Crystal  System  Theory  Remark  Removal energy (at the easiest site found, with any ligands taken from the surface) [eV]
clean Ag(111) surface after uptake of 3.5 O atoms/nm²  removal of one surface atom as Ag(g), 0.86 nm² surface cell  r²SCAN+rVV10  not checked against measurements; an upper bound  3.70
clean Nb(110) surface after uptake of 3.3 S atoms/nm²  removal of one surface atom as Nb(g), 0.92 nm² surface cell  rev-vdW-DF2//r²SCAN+rVV10  not checked against measurements; an upper bound  8.53
Si(100)-(2×1), with one Br on each dimer atom, after replacing 3.4 Br per nm² by F  removal of one surface atom as SiF(g), 1.18 nm² cell  HSE06//r²SCAN+rVV10  not checked against measurements; an upper bound  5.99
initially bare Si0.5Ge0.5(100), with buckled dimers (p(2×2)), after adsorbing 9.8 H per nm²  removal of one surface atom as GeH4(g), 1.23 nm² cell  rev-vdW-DF2//r²SCAN+rVV10  not checked against measurements; a rebuilt layer, which a real surface needn't reach; an upper bound; one random arrangement of the alloy  2.94
4H-SiC(0001), with one H on each top Si atom, after replacing 6.1 H per nm² by Cl  removal of one surface atom as CCl4(g), 0.98 nm² cell  RPBE//r²SCAN+rVV10  not checked against measurements; an upper bound; on the hexagonally stacked one of this polytype's two terraces  12.41
clean Rh(111) surface after uptake of 4.0 O atoms/nm²  removal of one surface atom as RhO2(g), 0.75 nm² surface cell  rev-vdW-DF2//r²SCAN+rVV10  not checked against measurements; an upper bound; its electronic state is in doubt; r2SCAN+rVV10's magnetism here may be an artefact  7.11
Ge(110) with a full H monolayer, one per outermost Ge, plus 0.7 adsorbed O per nm²  removal of one surface atom as GeO(g), 1.36 nm² surface cell  RPBE//r²SCAN+rVV10  not checked against measurements; an upper bound  2.33
clean Au(100) surface after uptake of 3.0 F atoms/nm²  removal of one surface atom as Au(g), 1.34 nm² surface cell  r²SCAN+rVV10  not checked against measurements; an upper bound  4.31
GaAs(110) surface carrying 4.4 adsorbed bromine atoms per nm², with no adsorbates beforehand  removal of one surface atom as AsBr3(g), 1.35 nm² surface cell  r²SCAN+rVV10  not checked against measurements; a rebuilt layer, which a real surface needn't reach; an upper bound  6.95
diamond(100)-(2×1), with one H on each dimer atom, after replacing 11.9 H per nm² by Cl  removal of one surface atom as CCl2(g), 1.01 nm² surface cell  RPBE//r²SCAN+rVV10  not checked against measurements; an upper bound  3.45
Cl-for-OH exchanged GaN(10$\bar{1}$0) at 6.1 per nm², with one OH on each top Ga and one H on each top N before the exchange  removal of one surface atom as GaCl3(g), 0.99 nm² surface cell  RPBE//r²SCAN+rVV10  not checked against measurements; an upper bound  3.78
clean W(110) surface after uptake of 10.6 Br atoms/nm²  removal of one surface atom as WBr5(g), 0.85 nm² surface cell  RPBE//r²SCAN+rVV10  not checked against measurements; an upper bound  1.63
hydroxylated m-ZrO$_{2}$(001) (7.5 bridging OH/nm²) after adsorption of 7.5 HCl/nm²  removal of one surface atom as H2O(g), 1.07 nm² surface cell  rev-vdW-DF2//r²SCAN+rVV10  not checked against measurements; a rebuilt layer, which a real surface needn't reach; an upper bound  1.22
ZrN(100) surface carrying 2.4 adsorbed oxygen atoms per nm², with no adsorbates beforehand  removal of one surface atom as ZrO2(g), 0.84 nm² surface cell  RPBE//r²SCAN+rVV10  not checked against measurements; a rebuilt layer, which a real surface needn't reach; an upper bound  5.30
rearranged form of amorphous Al2O3 with F, after adsorbing 7.2 HF per nm²  removal of one surface atom as AlF3(g), 1.11 nm² cell  RPBE//r²SCAN+rVV10  not checked against measurements; a rebuilt layer, which a real surface needn't reach; an upper bound; one patch of a glass that a learned potential made  1.63
initially bare (110) surface of rutile GeO$_{2}$ after exchanging 2.8 oxygen atoms per square nanometer for 2 chlorine atoms apiece  removal of one surface atom as GeCl4(g), 1.07 nm² surface cell  r²SCAN+rVV10  not checked against measurements; an upper bound; sensitive to the slab's thickness  3.04
initially bare tetragonal SrTiO3(001), TiO2-ended, after adsorbing 5.0 HBr per nm²  removal of one surface atom as H2O(g), 1.21 nm² cell  HSE06//r²SCAN+rVV10  not checked against measurements; a rebuilt layer, which a real surface needn't reach; an upper bound  1.10
clean Mo(100) surface after uptake of 5.1 Br atoms/nm²  removal of one surface atom as Mo(g), 0.79 nm² surface cell  r²SCAN+rVV10  not checked against measurements; an upper bound; r2SCAN+rVV10's magnetism here may be an artefact  6.39
clean Ru(10$\bar{1}$0) surface after uptake of 26.2 F atoms/nm²  removal of one surface atom as RuF5(g), 0.92 nm² surface cell  RPBE//r²SCAN+rVV10  not checked against measurements; a rebuilt layer, which a real surface needn't reach; an upper bound; its electronic state is in doubt  0.54
initially clean β-Si$_{3}$N$_{4}$(10$\bar{1}$0) with 3.0 H/nm² adsorbed  removal of one surface atom as NH3(g), 1.32 nm² surface cell  r²SCAN+rVV10  not checked against measurements; a rebuilt layer, which a real surface needn't reach; an upper bound  5.82
TiSi$_{2}$(C54)(001), rearranged from the bare surface, at 3.8 adsorbed S per nm²  removal of one surface atom as SiS(g), 1.57 nm² surface cell  rev-vdW-DF2//r²SCAN+rVV10  not checked against measurements; a rebuilt layer, which a real surface needn't reach; an upper bound  4.12
initially unpassivated cubic TaN(100) with fluorine adsorbed to an areal density of 7.8 atoms/nm²  removal of one surface atom as NF3(g), 0.77 nm² surface cell  r²SCAN+rVV10  not checked against measurements; an upper bound; r2SCAN+rVV10's magnetism here may be an artefact; the starting surface has a lower form  14.62
pristine CoSi$_{2}$(111) slab with Si-Co-Si trilayer termination after Br adsorption at 8.2 per nm²  removal of one surface atom as SiBr4(g), 1.10 nm² surface cell  rev-vdW-DF2//r²SCAN+rVV10  not checked against measurements; an upper bound  3.46
In$_{0.5}$Ga$_{0.5}$As(110) surface carrying 2.7 adsorbed chlorine atoms per nm², with no adsorbates beforehand  removal of one surface atom as InCl(g), 1.46 nm² surface cell  rev-vdW-DF2//r²SCAN+rVV10  not checked against measurements; a rebuilt layer, which a real surface needn't reach; an upper bound; the alloy is an ordered stand-in  1.89
clean Al(100) surface after uptake of 0.8 I atoms/nm²  removal of one surface atom as Al(g), 1.27 nm² surface cell  r²SCAN+rVV10  not checked against measurements; an upper bound  3.89
clean Ir(100) surface after uptake of 10.2 N atoms/nm²  removal of one surface atom as Ir(g), 1.18 nm² surface cell  RPBE//r²SCAN+rVV10  not checked against measurements; a rebuilt layer, which a real surface needn't reach; an upper bound  7.25